Computed values

RPBE on rescaled r2SCAN geometries predicts that interstitial fluorine diffusion in orthorhombic zirconium disilicide (ZrSi2) in Cmcm (remark: not checked against measurements) has an activation energy for migration in the (010) plane neglecting zero-point energy of 0.49 eV and an activation energy for migration in the (010) plane including r2SCAN zero-point energy of 0.46 eV.
r²SCAN predicts that I migration by the interstitial mechanism in TiSi2 in Fddd (at rest I takes a site of Si and pushes that atom out, with a the shortest axis and c the longest) (remark: not checked against measurements; the small cell strains the interstitial, raising its energy; the small cell strains the saddle, raising its energy; one hop wasn't confirmed by a DFT saddle, so a barrier may be higher; by separate channels that join only at a higher energy) has an activation energy for migration in the (010) plane neglecting zero-point energy of 2.98 eV and a zero-point-corrected activation energy for migration in the (010) plane of 2.97 eV.
r2SCAN+rVV10 on rescaled r2SCAN geometries predicts that interstitial sulfur diffusion in orthorhombic molybdenum hemicarbide (Mo2C) in Pbcn (at the energy minimum S displaces one C atom and sits on its lattice site) (remark: not checked against measurements; the lowest interstitial has a host atom off its site, which may take a high barrier to reach; in the undisturbed crystal it would dissolve less, bind to vacancies more strongly and perhaps move faster; reaching this path from the most stable site may cost more) has an activation energy for migration in the (010) plane neglecting zero-point energy of 2.38 eV and an activation energy for migration in the (010) plane including r2SCAN zero-point energy of 2.36 eV.